| crystal | space group | case | observed | functional | remark | vacuum work function [eV] |
|---|---|---|---|---|---|---|
| MnYGe | - | slab cut parallel to the (001) plane, thickness t ≈ 14 Å (ordered-cell indices), La substitution at the outermost Y sites | - | PBEsol | - | 2.49 |
| (100)-oriented Cu<sub>2</sub>ZrSi<sub>2</sub> surface | #139 | film 9.3 angstroms in thickness | - | r²SCAN+SOC | - | 4.73 |
| (001)-oriented Zn<sub>2</sub>Pd<sub>8</sub>As surface | #71 | film 19.7 angstroms in thickness | - | r²SCAN+SOC | - | 4.91 |
| (0001)-oriented CuFeO<sub>3</sub> surface | #148 | film 9.1 angstroms in thickness | - | r2SCAN | not the ground state | 5.23 |
| (10-10)-oriented InCu<sub>5</sub> surface | #189 | film 11.9 angstroms in thickness | - | LDA | - | 4.63 |
| Zr2Ge | - | (100) film, about 10 Å thick, with Hf for the outermost Zr | - | HSE06 | - | 3.83 |
| (110)-oriented InAgAuCa surface | #216 | film 9.8 angstroms in thickness | - | PBEsol | - | 3.29 |
| AuHfN | - | slab cut parallel to the (010) plane, approximately 10 Å thick, indexed in the unit cell of the ordered structure | - | optB88-vdW | - | 4.29 |
| Au<sub>2</sub>Ba<sub>3</sub>Ge<sub>4</sub> | - | slab cut parallel to the (001) plane, thickness t ≈ 9 Å (ordered-cell indices), Ca substitution at the outermost Ba sites | - | PBEsol | - | 3.89 |
| (11-20)-oriented hafnium mononitride surface | #194 | film 4.7 angstroms in thickness | HfN (Fm-3m): work function 3.7 eV | HSE06 | - | 3.48 |
| (101)-oriented Al<sub>4</sub>RhY<sub>2</sub>Ge<sub>2</sub> surface | #139 | film 8.1 angstroms in thickness | - | HSE06 | - | 3.98 |
| (10-10)-oriented AlPt<sub>2</sub>Y<sub>3</sub>Mg<sub>3</sub> surface | #189 | film 6.4 angstroms in thickness | - | HSE06 | - | 3.00 |
| (110)-oriented GaNi<sub>2</sub>Mg surface | #123 | film 6.2 angstroms in thickness | - | HSE06 | - | 4.42 |
| TaNb10 | C2/m | (110) surface, 9.6 Å film | - | r²SCAN+SOC | - | 3.50 |
| (10-10)-oriented AlZn<sub>2</sub>AgLa<sub>4</sub> surface | #166 | film 6.1 angstroms in thickness | - | r²SCAN+SOC | - | 3.02 |
| (110)-oriented AlAuTa<sub>2</sub> surface | #99 | film 10.1 angstroms in thickness | - | r2SCAN | - | 4.48 |
| (10-10)-oriented Ni<sub>2</sub>Mo surface | #191 | film 10.5 angstroms in thickness | - | HSE06 | - | 4.90 |
| (10-10)-oriented PtLa<sub>2</sub>As<sub>2</sub> surface | #194 | film 15.0 angstroms in thickness | - | r²SCAN+D3(BJ)-ATM+SOC | - | 3.08 |
| Ni5AlSe2 | I4/mmm | sheet, 1 layer | - | vdW-DF3-opt1 | - | 4.92 |
| (100)-oriented C49 hafnium digermanide surface | - | film 3.8 angstroms in thickness | - | r2SCAN | - | 4.50 |
| Ca3Pt2Au | Cmmm | (100) surface, 7.4 Å film | - | r2SCAN | - | 3.02 |
| RuRhAlSi | F-43m | (110) surface, 4.2 Å film | - | LDA | - | 5.11 |
| Zn<sub>3</sub>Pt | - | slab cut parallel to the (100) plane, ca. 8 Å thick, outermost platinum exchanged for cobalt | - | HISS | doubtful | 4.02 |
| Ag3Cu | P-6m2 | (11-20) surface, 8.4 Å film | - | HSEsol | - | 4.13 |